With r2SCAN+rVV10, we obtain for C6H11Cd2Cl5N2O3 (space group P-1) an average electron effective mass of 7.90 m₀.

Calculations on C14H40N6O16 (space group P-1, no. 2) with r2SCAN+rVV10 yield a calculated lowest direct bandgap of 3.88 eV.